Calculated properties

Formula & Symmetry & System & Method & Result \\
\hline
Zr5Ta & P-62m & - & r2SCAN+rVV10 & V/N 22 Å^3/atom \\
Cd7BeS6Se2 & P3m1 & - & TPSS & effective mass of electrons 0.15 m0 \\
A15 V3Au & Pm-3n & -2% uniaxial strain along [110] & hybrid DFT (HSE06) & DOS within ~0.2 eV of EF 0.609 states/eV per atom \\
PtPd3Co4 & I4/mmm & - & EAM (force field) & wavenumber of the lowest-lying optical phonon at the Brillouin zone centre (negative if imaginary) 100.9 1/cm \\
Sn2BiSbS5 & Cmc21 & - & hybrid DFT (HSE06) & calculated Eg (direct) 1.024 eV \\
HfTiSnS6 & R-3 & - & hybrid DFT (HSE06) & calculated VBM–CBM gap 1.0 eV \\
Na3AsSe3 & R3c & - & DFT (r2SCAN) & V/N 25 Å^3/atom \\
SrZrSb & I4/mmm & biaxially strained by +2.4% in the (001) plane & LDA (VWN) & DOS within ~0.2 eV of EF 1.079 states/eV per atom \\
ordered GeTe0.5S1.5 & C2 & +0.5% strain applied along the [010] axis & DFT (PBEsol) & effective mass of electrons 0.55 m0 \\
ordered Sn0.25Ge0.5Si0.25C & I-4 & - & GFN1-xTB (tight binding) & V/N 12 Å^3/atom \\
Ta4Fe3 & P6/mmm & - & AM05 & DOS within ~0.2 eV of EF 0.861 states/eV per atom; DOS spin polarization near EF -2.14 %; largest on-site spin moment 1.526 μB \\
Al2Se5 & C2/m & external pressure of 3 GPa & rVV10 & effective mass of electrons 0.21 m0 \\
Co4Pt5In & P4/mmm & - & DFT (PBEsol) & D_calc 16.00 g cm⁻³; mean nearest-neighbour distance 2.632 angstrom; lattice parameter along the a axis 2.732 angstrom; length of lattice vector c 18.44 angstrom; mean In-site bond distance (CN = 12) 2.824 angstrom \\
NpSi2 & C2/c & +1.2% uniaxial strain along [010] & DFT (PBEsol) & total magnetic moment per atom 0.0 μ_B/atom \\
HfTiVSe6 & P3m1 & - & vdW-DF-C09 & DOS within ~0.2 eV of EF 0.358 states/eV per atom; DOS spin polarization near EF 51.18 %; largest on-site spin moment 1.250 μB \\
In3GaAl3Sb7 & R3m & - & DFT (r2SCAN) & V/N 32 Å^3/atom \\